Simulation summary

DFT-r2SCAN predicts that Cu₃VSe₃Te [R3m] has a mean atomic volume of 22.7 A^3/atom.
WC gives Na2YAsO4 [P2/m] a mean atomic volume of 13.0 A^3/atom.
PET-OMAD-S (machine-learned potential) predicts that the titanium tungsten vanadium carbide TiWVC₃ [P3m1] (+1% biaxial strain parallel to (101̄0)) has a mean atomic volume of 9.7 A^3/atom.
DFT-HSE06 predicts that intermetallic MnNi₃Ga₂ [P3̄m1] (-0.75% biaxial strain parallel to (0001)) (remark: doubtful) has a mean atomic volume of 12.3 A^3/atom.
DFT-HSE06 predicts that V₆CN₂ [P312] has a mean atomic volume of 10.2 A^3/atom.
DFT-PBEsol predicts that W8Al3Ga [Immm] has a mean atomic volume of 15.3 A^3/atom.
DFT-PBEsol predicts that Cd2ZnSe3 [I-4m2] (at 6 GPa) has a mean atomic volume of 24.0 A^3/atom.
DFT-PBEsol gives Sr₂HgO₂Cl₂ [C2/m] a mean atomic volume of 21.6 A^3/atom.
GFN1-xTB (tight binding) gives Al₂PAs [Pmc2₁] a mean atomic volume of 21.4 A^3/atom.
PET-OMAD-S+D3(BJ) (machine-learned potential) predicts that the barium magnesium arsenide Ba₃Mg₂As₄ [C2/m] (under an applied pressure of 6 GPa) has a mean atomic volume of 24.7 A^3/atom.
DFT-r2SCAN predicts that the niobium cobalt phosphide NbCoP [P6̄2m] has a mean atomic volume of 12.7 A^3/atom.
DFT-PBEsol predicts that Ca₆SeSTe₄ [C2/m] has a mean atomic volume of 28.5 A^3/atom.